Calculated properties

crystal, system, theory, remark, aluminum-27 nuclear quadrupole coupling eQV_zz/h [MHz], Voronoi atomic spin population ρ [electrons]
AlN, "Hf on the Al site next to B on the Al site (Hf_Al–B_Al), charge 0, spin 1/2, about C1 symmetry, nucleus: Al with 4 N at 1.87 to 1.89 Å, 3.06 Å from the atom with the most spin", PBEsol on HSE06 geometries, -, 3.71, 0.015
α-Al2O3, "Zn on the Al site next to F on the O site (Zn_Al–F_O), charge -1, spin 1/2, about C1 symmetry, nucleus: Al with 5 O at 1.81 to 2.02 Å and 1 F at 2.10 Å, 2.84 Å from the atom with the most spin", DD-PBE0 on HSE06 geometries, this charge is never the stable one, -6.02, 0.034